First-principles data

Si4Sn3Ge (Pm-3m) | DFT (PBE) | formation energy from the elements 0.4 eV/atom
FeAl (Pm-3m), (110) surface, 8.0 Å film | DFT (PBE) | net spin moment 0.7 μ_B/atom